Computed values

* YFe2O4 [R-3m], (10-110) facet, terminated by O over Fe (out of FeO), O, O (out of FeO), Y, FeO and O: r2SCAN meta-GGA sphere-integrated magnetisation of the outermost iron atoms 3.66 Bohr magnetons
* Zr4BN3 [Pm-3m]: r2SCAN meta-GGA volume per atom 13 Å³/atom